Calculated properties

## mackinawite (FeS) [P4/nmm], at 600 K
r²SCAN+rVV10 results
median group speed of heat-carrying modes in the direction of best heat conduction: 2.4 km s⁻¹
median lifetime of phonons carrying heat along the best-conducting direction: 5.3 ps